DFT results

Calculations on V_O with added S near the a-Al2O3/a-InGaZn4O7 interface (at a depth of 0.2 Å in amorphous Al2O3 from interface 1) with hybrid DFT (HSE06) (remark: one site in one model; shallow levels aren't counted; the passivant doesn't stay bonded at the defect; includes a wider rearrangement of the stack; a more oxidized form may be more stable; a charge that is stable in HSE06 wasn't tried in r2SCAN) yield a stable charge state at the a-InGaZn4O7 VBM of 6 e.